FeNi2Al4 [I4/mmm] / DFT-r2SCAN / theoretical bandgap: 0.00 eV
Fe2Pd6CuAg intermetallic [Cm, No. 8] / rSCAN (remark: doubtful: it includes the strain energy of another functional's geometry) / ΔEf: -0.10 eV atom⁻¹
CrAl3 intermetallic [I4/mmm, No. 139], uniaxial strain ε = -2% along [001] / DFT (LDA) (remark: not the ground state) / volume per atom: 13.7 Å³ per atom
lithium silver scandium selenide (Li3AgSc4Se8) [P-3m1, No. 164] / mBEEF / ΔEf: -1.59 eV atom⁻¹
Hg2 Mg2 S3 Te1 [R3m, No. 160] / DFT-HSE06 / ΔEf: -0.72 eV atom⁻¹
Ca2Au10AlGa [P-4m2] / DFT-PBEsol / volume per atom: 18.5 Å³ per atom
ZrAl3-type Pd3In [I4/mmm, No. 139], uniaxial strain ε = +0.5% along [001] / DFT-r2SCAN / volume per atom: 16.1 Å³ per atom
Hf3Ga3Al2 intermetallic [Pmmm, No. 47], with the lattice vectors of Ti3Ga3Al2 / DFT-PBEsol / bulk modulus B0: 184 GPa